zinc-blende aluminum arsenide, Fᵢ by DD-RSH-CAM -> distance from the F atom to its nearest neighbour, Al (charge +1) 1.71 Å, distance from the F atom to its nearest neighbour, Al (charge -1) 2.05 Å